At the rev-vdW-DF2 level, the band of the antisymmetric Si-C stretch of CH3 bonded to Si (mixed with the motion of the slab's own bonds; rock of CH3 bonded to Si; 2 modes per cell) at the reacting site before the step O-SiMe3* + SiCl4 → O-SiCl3* + SiMe3Cl (earlier: SiMe3(NMe2) binds at O-H and loses NMe2 as HNMe2) on Q³ α-cristobalite SiO2(101) surface (4.9 SiOH nm⁻²) (slab model with a cell area of 1.6 nm²) (remark: such values missed their lab check in r2SCAN+rVV10; less sure, as it couples to atoms that were held) shows a harmonic wavenumber (intensity-weighted mean) of 671 cm-1.
According to rev-vdW-DF2, the band of the scissor of NH2 bonded to Si (2 modes per cell) at the reacting site after the step N-H* + Ru(EtCp)(dmpd) → N-Ru(EtCp)* + Hdmpd (dmpd = 2,4-dimethylpentadienyl) on NH2/NH-terminated β-Si3N4(0001) (6.0 NH2 nm⁻², 6.0 NH nm⁻²) (slab model with a cell area of 1.5 nm²) (remark: such values missed their lab check in r2SCAN+rVV10; the product may have lower forms) has a harmonic wavenumber (intensity-weighted mean) of 1457 cm-1.
At the DFT (PBEsol) level, the band of the antisymmetric Mo-O stretch of O bonded to Mo (one mode per cell) at the reacting site after the step O-H* + O-MoO2Cl* → (O)2MoO2* + HCl (earlier: MoO2Cl2 binds at O-H and loses Cl as HCl) on fully passivated Si(100)-2×1 with one OH on each dimer atom along one side of the row and one H on each along the other (slab model with a cell area of 1.2 nm²) (remark: the product may have lower forms) shows a harmonic wavenumber of 947 cm-1.
At the rev-vdW-DF2 level, the band of the symmetric Si-C stretch of CH3 bonded to Si (one mode per cell) at the reacting site after the step N-H* + SiMe3(NMe2) → N-SiMe3* + HNMe2 on aminated m-HfO2(001) carrying 3.8 μ2-NH2 and 3.8 μ2-OH per nm² (slab model with a cell area of 1.1 nm²) (remark: such values missed their lab check in r2SCAN+rVV10; the product may have lower forms) shows a harmonic wavenumber of 601 cm-1.
According to rev-vdW-DF2, the band of the antisymmetric C-H stretch of CH3 bonded to C (4 modes per cell) at the reacting site after the step AlMe2(OiPr) → AlMe(OiPr)* + Me* on bare Mo(110) (1.1 nm² cell) (remark: such values missed their lab check in r2SCAN+rVV10; the product may have lower forms) has a harmonic wavenumber (intensity-weighted mean) of 2995 cm-1.
At the r²SCAN+rVV10 level, a gain peak (mostly the O-H stretch of OH bonded to Ga) in the infrared difference spectrum (after less before, reacting groups only, field normal to the surface, 20 cm-1 line width) of the step O-AlCl2* + H2O → O-AlCl(OH)* + HCl (earlier: AlCl3 monomer binds at O-H and loses Cl as HCl) on amorphous InGaZnO4 surface model (OH coverage = 6.9 nm⁻²) (slab model with a cell area of 1.2 nm²) (remark: such values missed their lab check in r2SCAN+rVV10; one small patch, and a learned potential made the glass; noisy force constants; the product may have lower forms) shows a harmonic wavenumber of 3796 cm-1.
According to HSE06 at r²SCAN's lattice, a complex of a vacancy on the N sublattice and substitutional Si on the Al site in wurtzite AlN (P63mc, hexagonal) (charge -1, Cs symmetry, local vibrational mode: the highest of 2, mostly of atoms other than the defect's Si, in a phonon gap) (remark: its lab check passed, but had no case like this) has a harmonic wavenumber of 605 cm-1.